Simulation summary

| Compound | Symmetry | Method | Result |
|---|---|---|---|
| HgCdMgTe<sub>3</sub> | P-4m2 | GGA-PBEsol | elastic Debye temperature θ<sub>D</sub> 154.7 K |
| ZnNa<sub>3</sub>F<sub>6</sub> | R3 | SevenNet-l3i5 (machine-learned potential) | ΔE<sub>f</sub> -2.38 eV atom⁻¹ |